Computed values

Compound & Space group & System & Theory & Remark & Result \\
\hline
WN & P63mc & +2.4% biaxial strain in the (10-10) plane, other dimensions held & PET-OMat-S (machine-learned potential) & - & elastic strain energy 30.52 meV per atom; average in-plane normal stress (+ tensile, − compressive) 16.28 GPa \\
InGa$_{2}$Al$_{2}$P$_{5}$ & Imm2, #44 & biaxially strained by -2.4% in the (010) plane & PET-OMat-S (machine-learned potential) & - & elastic strain energy 12.26 meV per atom; average in-plane normal stress (+ tensile, − compressive) -3.833 GPa \\
Ge$_{2}$SnSe$_{2}$Te & Imm2, #44 & shear strain of +4.5% between the [001] and [100] directions & PBEsol & - & elastic strain energy 7.947 meV per atom; tangential stress 2.388 GPa \\
PdNiGeSi & Pm & +0.8% uniaxial strain along [100] & PBEsol & doubtful: the k-mesh, or the interpolation on it, may be too coarse & elastic strain energy 0.413 meV per atom; σ (uniaxial, tension positive) 0.709 GPa \\
Co$_{3}$Ag & Imm2, #44 & shear strain of +1.5% between the [001] and [010] directions & EAM (force field) & - & elastic strain energy 0.077 meV per atom; tangential stress 0.139 GPa \\
Sn$_{5}$SiGe$_{6}$ & P3m1, #156 & +3% biaxial strain in (11$\bar{2}$0), no Poisson relaxation & GFN1-xTB (tight binding) & - & elastic strain energy 20.88 meV per atom; average in-plane normal stress (+ tensile, − compressive) 3.753 GPa \\
InGaAlP$_{3}$ & P3m1, #156 & uniaxial strain ε = -2.25% along [1$\bar{1}$00] & GFN1-xTB (tight binding) & - & elastic strain energy 3.323 meV per atom; σ (uniaxial, tension positive) -2.049 GPa \\
GaN & - & biaxially strained by +3% in the (11$\bar{2}$0) plane & PBE+D3(BJ) & - & elastic strain energy 22.78 meV per atom; average in-plane normal stress (+ tensile, − compressive) 10.62 GPa \\
HfSnO$_{4}$ & P2/c, #13 & biaxially strained by -2.4% in the (010) plane & SevenNet-l3i5 (machine-learned potential) & - & elastic strain energy 8.902 meV per atom; average in-plane normal stress (+ tensile, − compressive) -4.213 GPa \\
Ti$_{4}$Co$_{7}$Ge$_{6}$ & Im$\bar{3}$m, #229 & uniaxial strain ε = +2% along [111] & PBEsol & - & elastic strain energy 4.608 meV per atom; σ (uniaxial, tension positive) 5.668 GPa \\
ScInO$_{3}$ & R3c, #161 & biaxially strained by -0.5% in the (10$\bar{1}$0) plane & r²SCAN & - & elastic strain energy 0.516 meV per atom; average in-plane normal stress (+ tensile, − compressive) -1.359 GPa \\
Ga2PAs & P3m1 & -2% biaxial strain in the (10-10) plane & PET-OMat-S (machine-learned potential) & - & elastic strain energy 8.310 meV per atom; average in-plane normal stress (+ tensile, − compressive) -3.050 GPa \\
MgCu2-type BaPd$_{2}$ & - & biaxially strained by +2.4% in the (001) plane & RPBE & - & elastic strain energy 4.966 meV per atom; average in-plane normal stress (+ tensile, − compressive) 1.434 GPa \\
W2S3Se & - & sheet, +2% uniaxial strain along a shortest lattice vector & vdW-DF-cx & - & elastic strain energy 4.768 meV per atom; uniaxial stress as force per unit width (positive for tension) 2.630 N/m \\
Ta$_{5}$NbN$_{3}$ & Cm, #8 & +2% biaxial strain in (001), no Poisson relaxation & PET-MAD-S 1.6 (machine-learned potential) & - & elastic strain energy 16.57 meV per atom; average in-plane normal stress (+ tensile, − compressive) 9.545 GPa \\
InSn & Cmme, #67 & biaxially strained by -4.5% in the (100) plane & PBE & doubtful & elastic strain energy 7.962 meV per atom \\